{"formula": "ThPbI₂Br₄", "sg": "Cc", "xc": "PBEsol", "theoretical band-gap energy [eV]": 2.75}
{"formula": "LaSc₂Al₃", "case": "thin (110)-oriented layer, about 12 Å thick (on the ordered crystal's own axes), with In for the outermost Al", "xc": "SCAN+rVV10", "vacuum work function [eV]": 3.68}